Computed values

When the reaction PH3(g) + H* → PH2* + H2(g) (exchange with a surface group; the two bonds swap partners) at a surface Si atom at a step's edge on hydrogen-passivated silicon (001) 2×1 surface having SB steps without rebonded edge atoms (4.73 nm² supercell) is calculated with transition-state theory on HSE06-D3(BJ)//r2SCAN+rVV10 (remark: not checked against measurements), the log10 of the gas-surface reaction rate in s⁻¹ per free site at a reactant gas pressure of 1 Torr and 400 °C is -11.7, the log10 of the gas-surface reaction rate in s⁻¹ per free site at a reactant gas pressure of 1 Torr and 600 °C is -8.4, the log10 of the gas-surface reaction rate in s⁻¹ per free site at a reactant gas pressure of 1 Torr and 800 °C is -6.2, the log10 of the gas-surface reaction rate in s⁻¹ per free site at a reactant gas pressure of 1 Torr and 1000 °C is -4.7, the log10 of the rate constant in s⁻¹ from the adsorbed state at 400 °C is -4.8 and the log10 of the rate constant in s⁻¹ from the adsorbed state at 600 °C is -1.2.

When the reaction H2(g) + Cl* → H* + HCl(g) (exchange with a surface group; the two bonds swap partners) at a surface Ge atom on chlorine-covered germanium (110) surface (1.36 nm² supercell) is calculated with transition-state theory on HSE06-D3(BJ)//r2SCAN+rVV10 (remark: not checked against measurements; a higher saddle may lie on the way; includes the strain of a crowded layer), the log10 of the gas-surface reaction rate in s⁻¹ per free site at a reactant gas pressure of 1 Torr and 300 °C is -11.8, the log10 of the gas-surface reaction rate in s⁻¹ per free site at a reactant gas pressure of 1 Torr and 400 °C is -9.4 and the log10 of the gas-surface reaction rate in s⁻¹ per free site at a reactant gas pressure of 1 Torr and 500 °C is -7.7.

When the reaction H2(g) + Cl* → H* + HCl(g) (exchange with a surface group; the two bonds swap partners) at a surface Si atom on Cl-covered Si0.5Ge0.5(001) 2×1 surface, epitaxially strained by −2.0% to match Si (2.36 nm² supercell) is calculated with transition-state theory on HSE06-D3(BJ)//r2SCAN+rVV10 (remark: not checked against measurements; one random arrangement of the alloy), the log10 of the gas-surface reaction rate in s⁻¹ per free site at a reactant gas pressure of 1 Torr and 400 °C is -10.3, the log10 of the gas-surface reaction rate in s⁻¹ per free site at a reactant gas pressure of 1 Torr and 600 °C is -6.9, the log10 of the gas-surface reaction rate in s⁻¹ per free site at a reactant gas pressure of 1 Torr and 800 °C is -4.8 and the log10 of the gas-surface reaction rate in s⁻¹ per free site at a reactant gas pressure of 1 Torr and 1000 °C is -3.3.

When the etch step (*O)2SiF2 + HF(g) → (*O)SiF3 + *OH (HF breaking the Si-O back bond, with a neighbouring group of the surface as the proton's relay) on amorphous SiO2 with 4.1 OH per nm² (at a site where one Si atom starts bonded to F at 1.58, F at 1.58, O at 1.59, O at 1.61 Å, 1.45 nm² cell) is calculated with transition-state theory on RPBE//r2SCAN+rVV10 (remark: r2SCAN+rVV10 missed its lab check on barriers; one patch of a glass that a learned potential made; one site of one small amorphous model; the surface is metastable, as it has a lower form), the log10 of the rate of passing over the activation barrier in s⁻¹ per available site, gas reactant at 1 Torr, 25 °C is -31.2, the log10 of the rate of passing over the activation barrier in s⁻¹ per available site, gas reactant at 1 Torr, 250 °C is -16.8, the log10 of the rate of passing over the activation barrier in s⁻¹ per available site, gas reactant at 1 Torr, 600 °C is -9.2, the log10 of the rate constant (s⁻¹) from the adsorbed state at 25 °C is -25.7, the log10 of the rate constant (s⁻¹) from the adsorbed state at 250 °C is -9.3 and the log10 of the rate constant (s⁻¹) from the adsorbed state at 600 °C is -0.7.